First-principles data

Formula  System  Theory  Remark  Soft-mode frequency along a [cm-1]  Soft-mode frequency along b [cm-1]  Soft-mode frequency along c [cm-1]  Soft-mode share of the ionic permittivity along a  Soft-mode share of the ionic permittivity along b  Soft-mode share of the ionic permittivity along c
perovskite CaTiO3 with 2 Bi substituting for Ca and 1 Ca vacancy per 8 formula units  lowest arrangement found, stress-free, space group Pm, pseudocubic axes a ≤ b ≤ c  DFT-PBEsol  the same calculation in r2SCAN+rVV10 missed its lab check; the perovskite cell's tilts and polarity may come from its cation order; the cell is polar, so this may be a frozen ferroelectric's response  72  68  68  0.28  0.48  0.17
perovskite (SrHfO3)_8 containing 1 substitutional Ce at Hf positions  stress-free, space group P-1, pseudocubic axes a ≤ b ≤ c  DFT (LDA)  the same calculation in r2SCAN+rVV10 missed its lab check  121  215  190  0.14  0.11  0.15
Zr-site co-substituted SrZrO3 perovskite (1 In + 1 Ta, 8-f.u. cell)  lowest arrangement found, stress-free, space group P-1, pseudocubic axes a ≤ b ≤ c  DFT (LDA)  the same calculation in r2SCAN+rVV10 missed its lab check  127  154  156  0.11  0.15  0.15
perovskite BaTiO3/CaTiO3 (111) superlattice  3 and 1 cation planes in turn, stress-free, space group P1, pseudocubic axes a ≤ b ≤ c  DFT (LDA)  the same calculation in r2SCAN+rVV10 missed its lab check; the cell is polar, so this may be a frozen ferroelectric's response  82  91  173  0.51  0.10  0.17